- Ca2ScRh5Si2 (space group P4/mbm): r²SCAN electrons per atom (filled shells, Sc 3d) 1.7, band centre from the Fermi level (filled shells, Sc 3d) -2.08 eV, electrons per atom (filled shells, Rh 4d) 8.6, band centre from the Fermi level (filled shells, Rh 4d) -2.63 eV, electrons per atom (filled shells, Si 3p) 2.8, band centre from the Fermi level (filled shells, Si 3p) -4.20 eV
- Cu$_{5}$Sb (space group No. 65): r²SCAN electrons per atom (filled shells, Cu 3d) 9.8, band centre from the Fermi level (filled shells, Cu 3d) -3.19 eV, electrons per atom (filled shells, Sb 5s) 1.7, band centre from the Fermi level (filled shells, Sb 5s) -10.11 eV, electrons per atom (filled shells, Sb 5p) 4.0, band centre from the Fermi level (filled shells, Sb 5p) -4.56 eV